1. an intermediate of the gas-phase ligand exchange AlF3 + Al(N(CH3)2)3 → Al(N(CH3)2)F2 + Al(N(CH3)2)2F, singlet, with both the old and the new bonds: ωB97X-D3(BJ) aluminum–fluorine distance for the bond that the reaction forms 1.86 angstrom, Mayer bond order of the Al–F bond formed in the reaction 0.51